Simulation summary

Within PBEsol ΔSCF on HSE06 geometries, the mean line of the regular Ga atoms inside the GaN in a stack of Si3N4/GaN(1-100) (remark: one small model of the interface) is found to have a Ga 2p core-level shift vs. GaCl3 gas (solid BE from the GaN VBM, gas BE from the vacuum level) of -10.27 eV. The mean line of the regular Ga atoms inside the amorphous InGaZnO4 in a stack of a-SiO2/a-InGaZnO4 stack was studied in HSE06 ΔSCF (remark: one small model of the interface), where its Ga 2p core-level shift vs. GaCl3 gas (solid BE from the a-InGaZnO4 VBM, gas BE from the vacuum level) equals -11.17 eV.